formula, case, theory, remark, nuclear quadrupole coupling constant C_Q of ¹⁷O [MHz]
amorphous ternary oxide containing indium and gallium in a mole ratio of 1 to 5, "O atom (bonded to 2 In and 1 Ga; 3.79 Å from the defect) at an O vacancy (charge +2; the missing O was bonded to 3 Ga; nearest metals Ga at 2.2 Å, Ga at 2.6 Å, Ga at 2.9 Å, Ga at 3.1 Å and Ga at 3.1 Å)", HSE06 on r2SCAN geometries, such values missed their lab check; a learned potential made the glass, 4.81